Calculated properties

m-hafnium oxide, substitutional Sr on the Hf site, net spin 2 μB at charge +2 and 1 μB at charge +1, in a metastable form at charge +2
functional: DFT-HSE06
remark: from an extrapolated curve; such values missed their lab check
lattice relaxation energy in charge state +2, starting from the relaxed structure of charge state +1: 1.16 eV
Huang–Rhys factor for lattice relaxation after the charge-state change +1 → +2, evaluated in charge state +2: 40